DFT results

| crystal | system | functional | remark | result |
|---|---|---|---|---|
| gas-phase dissociative electron attachment e⁻ + MoCl3(NCMe)2 → MoCl2(NCMe)2 + Cl⁻ | NCMe: acetonitrile | r2SCAN-D4//ωB97X-D3(BJ) | not checked against measurements | 0 K thermochemical limit for the reaction -0.03 eV |
| zinc-blende boron phosphide | fluorine at an interstitial site (F$_{\mathrm{i}}$) | DD-RSH-CAM | a lower state may be missing; this method missed its lab check | most positive stable charge 1 e; lowest stable charge state -1 e |
| an isolated pair of neutral Mg and Mn atoms | lowest electronic state found, spin-unrestricted | scalar-relativistic r2SCAN | - | mean-square total spin ⟨S²⟩ at a distance of 2.8 Å 8.78; mean-square total spin ⟨S²⟩ at a distance of 3 Å 8.80 |
| amorphous HfO2 with 6.7 OH per nm² | reaction O-H* + HfCp(NMe2)3 → O-Hf(C5H5)(NMe2)2* + HNMe2 (HfCp(NMe2)3 = (cyclopentadienyl)tris(dimethylamido)hafnium) at a full inhibitor layer of 2,2,6,6-tetramethyl-3,5-heptanedione (enol) (bound by Hthd + OH* → C11H19O2* + H2O; 1.7 per nm²), 1.19 nm² cell, gas at 10 Pa | transition-state theory on HSE06-D3(BJ)//r2SCAN+rVV10 | not checked against measurements; from a constrained structure, not a true saddle; one patch of a glass that a learned potential made; with estimated vibrations | Arrhenius activation energy for reaction from the adsorbed state (250 °C) 4.37 eV; common logarithm of the forward reaction rate coefficient (per second, from the adsorbed state) at 250 °C -34.0; log10 of the reaction probability per impingement at T = 250 °C -46.7 |
| bare tetragonal W2N(001), of the β-Mo2N type | (dimethylamino)trimethylsilane adsorbed, 1.46 nm² supercell, gas pressure 10 Pa | transition-state theory on rev-vdW-DF2//r2SCAN+rVV10 | not checked against measurements; its electronic state is in doubt; the slab has a lower form | log₁₀ of the equilibrium fractional surface coverage of the undissociated molecule at 250 °C, reactions excluded -2.5 |
| SiO$_{2}$ over Si$_{3}$N$_{4}$ | N atom (bonded to 3 Si at 1.69 to 1.75 Å; 2.7 Å from the defect's centre; 6.5 Å into the amorphous Si3N4 from the interface) at an N vacancy (charge -2; spin moment 1 μB; 4.6 Å into the amorphous Si3N4 from the interface) in a stack | PBEsol ΔSCF on HSE06 geometries | atoms' shifts narrowly missed their lab check; one small model of the interface; atoms move off their sites | nitrogen 1s chemical shift excluding final-state screening, referred to the average photoemission line inside the amorphous Si$_{3}$N$_{4}$ film without the defect -2.01 eV; N 1s final-state shift, referenced to the mean peak position in the interior of the pristine amorphous Si$_{3}$N$_{4}$ 0.15 eV |
| CCHCHCC on Al/Rh-terminated RhAl(110) | - | RPBE//rev-vdW-DF2 | the same calculation in rev-vdW-DF2 missed its lab check | formation energy relative to CH$_{4}$(g) and H$_{2}$(g) 8.91 eV |
| crystalline ZnCl$_{2}$ | framework structure, space group Pna21, 4 formula units per primitive cell | PBE0-D4//rev-vdW-DF2 | the same calculation in rev-vdW-DF2 missed its lab check on differences between like compounds; melting and decomposition are ignored | log₁₀[p$_{vap}$(25 °C)/Pa] -11.4; log₁₀[p$_{vap}$(250 °C)/Pa] -0.7; log₁₀[p$_{vap}$(300 °C)/Pa] 0.5; log₁₀[p$_{vap}$(350 °C)/Pa] 1.5; sublimation temperature T$_{sub}$ at a vapour pressure of 1 mmHg 659 K |